Calculations on a substitutional copper impurity at the zirconium site (Cu(Zr)) in ZrO2 (P42/nmc) with HSE06 (remark: this charge state isn't settled) yield a Cu–O nearest-neighbour bond length for charge +7 of 1.79 angstrom, a Cu off-site displacement, q = +7 of 1.03 angstrom, a Cu–O nearest-neighbour bond length for charge +6 of 1.80 angstrom, a Cu off-site displacement, q = +6 of 0.92 angstrom, a Cu–O nearest-neighbour bond length for charge -2 of 1.95 angstrom and a Cu off-site displacement, q = -2 of 0.30 angstrom.
Calculations on a substitutional copper impurity at the yttrium site (Cu(Y)) in cubic Y2O3 (lattice site of multiplicity 8 and Wyckoff letter a, bonded to 6 O, bond lengths averaging 2.28 Å) with r2SCAN yield a Cu–O nearest-neighbour bond length for charge +2 of 2.01 angstrom, a Cu off-site displacement, q = +2 of 0.00 angstrom, a Cu–O nearest-neighbour bond length for charge +1 of 1.99 angstrom, a Cu off-site displacement, q = +1 of 0.00 angstrom, a Cu–O nearest-neighbour bond length for charge 0 of 2.14 angstrom and a Cu off-site displacement, q = 0 of 0.01 angstrom.
With DD-RSH-CAM, we obtain for a substitutional copper impurity at the zirconium site (Cu(Zr)) in ordered Hf0.5Zr0.5O2 (P-1) (ordered alloy) a Cu–O nearest-neighbour bond length for charge +3 of 1.99 angstrom, a Cu off-site displacement, q = +3 of 0.31 angstrom, a Cu–O nearest-neighbour bond length for charge +1 of 1.91 angstrom, a Cu off-site displacement, q = +1 of 0.60 angstrom, a Cu–O nearest-neighbour bond length for charge -2 of 1.91 angstrom and a Cu off-site displacement, q = -2 of 0.64 angstrom.
Calculations on copper at an interstitial site (Cu(i)) in wurtzite BeO with r2SCAN yield a Cu–O nearest-neighbour bond length for charge +3 of 1.87 angstrom, a Cu–O nearest-neighbour bond length for charge +2 of 1.87 angstrom, a Cu–O nearest-neighbour bond length for charge +1 of 1.79 angstrom and a Cu–O nearest-neighbour bond length for charge -1 of 1.84 angstrom.